Si, Ni_Si, charge -2, spin 1, about C3v symmetry, nucleus: Si with 4 Si at 2.34 to 2.36 Å, 3.95 Å from the atom with the most spin, mean of 3 alike | r²SCAN on HSE06 geometries (remark: the isotropic part lacks core polarization) | isotropic ²⁹Si hyperfine coupling a: 4.69 MHz | axial ²⁹Si hyperfine coupling b (A∥ = a + 2b): 0.20 MHz
4H-SiC, As_Si–V_C complex, 4H polytype, charge +2, spin 1/2, on the hexagonal site of C and the hexagonal site of Si, about C3v symmetry, nucleus: Si with 4 C at 1.87 to 1.93 Å, 5.33 Å from the atom with the most spin, mean of 6 alike | PBEsol on HSE06 geometries (remark: the isotropic part lacks core polarization) | isotropic ²⁹Si hyperfine coupling a: -3.58 MHz | axial ²⁹Si hyperfine coupling b (A∥ = a + 2b): -0.24 MHz
α-quartz SiO2, C_Si, charge +1, spin 1/2, about C1 symmetry, nucleus: Si with 4 O at 1.61 to 1.62 Å, 4.15 Å from the atom with the most spin | PBEsol on HSE06 geometries (remark: the isotropic part lacks core polarization) | isotropic ²⁹Si hyperfine coupling a: -0.36 MHz | axial ²⁹Si hyperfine coupling b (A∥ = a + 2b): -0.36 MHz
beta-Si3N4 (P63/m, hexagonal), V_Si, charge -3, spin 1/2, about Cs symmetry, nucleus: Si with 4 N at 1.66 to 1.74 Å, 1.66 Å from the atom with the most spin | HSE (remark: the isotropic part lacks core polarization) | isotropic ²⁹Si hyperfine coupling a: 26.9 MHz | axial ²⁹Si hyperfine coupling b (A∥ = a + 2b): -1.83 MHz